Computed values

| compound | system | functional | closest B(ads)–Ru(surf) contact [Å] | closest H(ads)–Ru(surf) contact [Å] | longest intra-adsorbate B-H bond length [Å] |
|---|---|---|---|---|---|
| BH2 on F/Ru(0001) at an F precoverage of 11.8 atoms/nm² | 1.02 nm² cell | rev-vdW-DF2 | 2.11 | 1.75 | 1.34 |